DFT results

| formula | symmetry | case | theory | result |
|---|---|---|---|---|
| cubic Ta | #229 | substitutional Sc on the Ta site at the 1/2⟨111⟩ 71° mixed dislocation, b = 1/2⟨111⟩, line direction ⟨111⟩, slip plane (110), defect spacing of 8.5 Å along the line | GGA-PBEsol | bulk value of the shortest Sc bond length 2.89 Å; Löwdin charge of Sc in the bulk 0.31 e |
| cubic Mo | #229 | Sc substituting for Mo at a ⟨100⟩ edge dislocation, b = ⟨100⟩, line direction ⟨011⟩, slip plane (011), defect spacing of 8.9 Å along the line | GGA-PBEsol | distance between Sc and its closest neighboring atom at the core 2.57 Å; net charge of Sc at the dislocation core from Löwdin population analysis 0.32 e; distance from the dislocation core center to the most stable site 1.3 Å; Voronoi excess volume of its most favourable core site before segregation 23.7 % |